compound & symmetry & case & functional & remark & result \\
\hline
4H-silicon carbide & P6$_{3}$mc & defect pair of an O atom occupying a C lattice site and an Al atom occupying a Si lattice site, 4H polytype, charge 0, spin 1/2, on the hexagonal site of C and the quasi-cubic site of Si, about C1 symmetry, nucleus: C with 4 Si at 1.85 to 1.88 Å, 1.85 Å from the atom with the most spin & HSE & - & isotropic ¹³C hyperfine coupling a 3.87 MHz; axial ¹³C hyperfine coupling b (A∥ = a + 2b) 3.67 MHz; net spin on the atom (in its Voronoi cell) 0.041 electrons; net s spin on the atom (in its PAW sphere) 0.001 electrons; net p spin on the atom (in its PAW sphere) 0.009 electrons \\
amorphous phase of In-Ga-Zn-O with 5:1:6 cation stoichiometry & - & Zn atom (bonded to 4 O; 3.74 Å from the defect) at interstitial H (charge -1; as H on metal; nearest metals Zn at 1.7 Å, In at 1.9 Å, Zn at 2.2 Å, Zn at 3.3 Å and In at 3.5 Å) & LAK on r²SCAN geometries & such values missed their lab check; a learned potential made the glass; usually not the lowest form at this charge & quadrupole coupling C_Q of ⁶⁷Zn -23.4 MHz \\
IGZO & P2/m & defect pair of a Zn-on-Ga antisite and a Ga-on-Zn antisite, ordered cation arrangement, net magnetization 1 μB (q = +1), 0 μB (q = 0), local-minimum rather than ground-state structure for q = 0 & HISS & this method missed its lab check & transition level above valence band (+1/0) 0.78 eV; transition level below conduction band (+1/0) 3.26 eV \\
fluorinated monoclinic HfO2(-111), with 18.3 F per nm² & - & surface Hf atom (bonded to 4 F and 4 O; 2.2 Å below the adsorbate-free surface's top heavy atom) beside intact adsorbed EtCOOH, coverage 0.76 per nm² & PBEsol ΔSCF on r²SCAN+rVV10 geometries & its lab check passed, but had no case like this; the surface is metastable, as it has a lower form; its calibration, in a metal, may not carry over; a bond of the surface opens; less sure for a transition metal in a compound & core-level Hf 4f7/2 binding energy (from the vacuum level of the adsorbate-free surface, calibrated to one measured line) 24.18 eV \\
hydroxylated α-cristobalite SiO$_{2}$(101) (single silanols, 4.9 OH/nm²) & - & V atom (in C3H8O3V; bonded to 3 O, and to O of the surface) of the adsorbed product of the step O-VO(OiPr)2* + H2O → O-VO(OH)(OiPr)* + iPrOH (earlier: VO(OiPr)3 binds at O-H and loses OiPr as iPrOH), areal coverage of 0.61 per square nanometer & r²SCAN on r²SCAN+rVV10 geometries & the product may have lower forms; less sure, as electrons probably drifted into a level that the hole pulls down & Bader charge of V (with the core hole, counting its charge) 1.92 e; adsorbate's gain of Bader electrons with the core hole (which overstates the charge transfer) 0.36 \\
dissociation of adsorbed CF$_{3}$CHO into adsorbed CF$_{3}$CO and H on I-precovered Ir(111) (2.9 I atoms per nm²) & - & slab area 1.03 × 10⁻¹⁴ cm² per cell & harmonic transition-state theory on optB88-vdW//rev-vdW-DF2 & the same calculation in rev-vdW-DF2 missed its lab check on clean surfaces' barriers; only an estimate, as no saddle converged & log10 of the forward rate constant in s⁻¹ (200 °C) 11.9; log10 of the forward rate constant in s⁻¹ (300 °C) 12.1; log10 of the forward rate constant in s⁻¹ (400 °C) 12.2; log10 of the backward rate constant in s⁻¹ (300 °C, per site at unit coverages) 7.2 \\
the transition state of the gas-phase protolysis RuOF4 + (CH3)2NNH2 → RuO(CH3N(CH3)NH)F3 + HF & - & singlet path & ωB97X-D3(BJ) & - & magnitude of the imaginary frequency 773 cm-1; total Hirshfeld charge on the first reactant's atoms -0.37 e \\
(2×1)-reconstructed Ge(100) with SH/H-capped dimers (one of each per dimer), every SH on the same side of the row & - & etch step (*Ge)2(*GeH)Ge(SH) + H2O(g) → (*Ge)2(*GeH)Ge(OH) + H2S(g) (H2O replacing SH), Ge site with initial Ge–S 2.26 Å and Ge–Ge 2.45/2.46/2.50 Å, 1.28 nm² cell & HSE06-D3(BJ)//r²SCAN+rVV10 & r2SCAN+rVV10 missed its lab check on barriers & activation barrier (from the adsorbed state) 1.25 eV; transition-state energy (relative to the separated reactants) 0.84 eV; reverse barrier (from the adsorbed products) 0.56 eV \\
the reaction AlH(CH3)2* → Al(CH3)2* + H* on Al-terminated Al3Ti(110) precovered with 15.0 F per nm² & - & 1.4 nm² cell & harmonic transition-state theory on r²SCAN+rVV10//rev-vdW-DF2 & the same calculation in rev-vdW-DF2 missed its lab check on clean surfaces' barriers; the surface itself rearranges; the layer has a lower arrangement that the search missed; the saddle has no imaginary mode on a rigid slab; may include a further rebuilding of the surface & log10 of the backward rate constant in s⁻¹ (300 °C, per site at unit coverages) -2.9 \\
SiH$_{3}$Cl* → SiH$_{3}$* + Cl*, Ni/Si-terminated NiSi(111), 0.6 iPr-dad nm⁻² precoverage & - & 1.54 nm² cell, iPr-dad: 1,4-diisopropyl-1,4-diazabutadiene & rev-vdW-DF2 & this method missed its lab check on clean surfaces' barriers; an adsorbed state may be short-lived; the saddle is mainly another motion than the bond's breaking; further bonds break past the saddle & activation barrier from the adsorbed reactant 0.15 eV \\
wurtzite aluminum nitride & - & defect pair of a Ti atom occupying an Al lattice site and a Hf atom occupying an Al lattice site, charge +1, spin 1/2, about Cs symmetry, nucleus: N with 3 Al at 1.88 to 1.93 Å, 1 Ti at 2.04 Å and 1 Hf at 2.90 Å, 2.04 Å from the atom with the most spin & PBEsol on HSE06 geometries & - & isotropic ¹⁴N hyperfine coupling a -2.68 MHz; axial ¹⁴N hyperfine coupling b (A∥ = a + 2b) 1.91 MHz; quadrupole coupling eQVzz/h of ¹⁴N -0.56 MHz; net spin on the atom (in its Voronoi cell) 0.046 electrons \\
W(CO)$_{6}$ on a fluorinated β-Ga$_{2}$O$_{3}$(010) slab with 2.9 terminal and 8.7 bridging F per square nanometre & - & molecularly adsorbed at 0.73 per nm² & r²SCAN+rVV10 & not checked against measurements; the surface is metastable, as it has a lower form & adsorption energy (negative if bound) -1.10 eV \\
cleavage of the Si-N bond in Si(NH$_{2}$)$_{2}$(OH)-N(SiH$_{3}$)$_{2}$ (Si3N4 cluster model) by aqueous F⁻ in the presence of NH$_{4}$⁺ & - & extra explicit H2O: 3, etchant: 1 mol/L, preassociated, mechanism: associative & ωB97M-V/SMD//B3LYP-D4 & this method missed its lab check; the change with temperature is unreliable; probably overstates the barrier, as another protonated group would leave first; ωB97M-V's Si-N barriers are far below those from measured etch rates & Gibbs energy barrier at 80 °C (largest rise from the reactants or any minimum reached first) 75.1 kJ/mol; log10 of the Eyring rate per bond in s⁻¹ (80 °C, 1 mol/L of preassociated etchant) 1.8 \\
HI adsorbed on Rh(111) precovered with 2.5 Me-amd per nm² & - & 1.57 nm² cell, Me-amd: N,N'-dimethylacetamidinate & rev-vdW-DF2 & this method missed its lab check on clean surfaces; an adsorbed state may be short-lived; the clean surface's cell may differ in width & change in adsorption energy from the clean surface (positive if weaker) 0.00 eV \\
amorphous In-Ga-Zn oxide (In:Ga:Zn = 2:1:2) & - & In atom (with a share of the trapped electrons; neighbours O at 2.09, 2.16 and 2.19 Å; nearest metal Zn at 2.71 Å; 2.82 Å from the defect) at an O vacancy holding one H (charge -1; as H on metal; the missing O was bonded to 1 Ga and 3 Zn; nearest metals Zn at 1.7 Å, Ga at 2.1 Å, Zn at 2.5 Å, Zn at 2.8 Å and In at 2.8 Å) & LAK ΔSCF on r²SCAN geometries & not checked against measurements; a learned potential made the glass; it may ionize in a larger cell; metals trap two of the electrons, and in HSE06 such forms are almost never as stable as charge +1; without the cell's charged background, about 0.2 eV higher per unit of positive charge & core-level In 3d binding-energy shift (relative to its element's mean in the defect-free film) -0.08 eV \\
A-lanthana & - & defect pair of a Hf atom occupying a La lattice site and a Hf atom occupying a La lattice site, charge +1, spin 1/2, about C1 symmetry, nucleus: La with 7 O at 2.39 to 2.63 Å, 4.01 Å from the atom with the most spin & HSE & this charge is never the stable one & net spin on the atom (in its Voronoi cell) 0.005 electrons; net d spin on the atom (in its PAW sphere) 0.003 electrons; net f spin on the atom (in its PAW sphere) 0.001 electrons \\